GGA-PBE run on monoclinic Fe₄NiPtB₆ in C2/m, superlattice, 2/2 stacking finished: mean bond length at the Ni site for 7-fold coordination = 2.158 Å, mean bond length at the Pt site for 7-fold coordination = 2.255 Å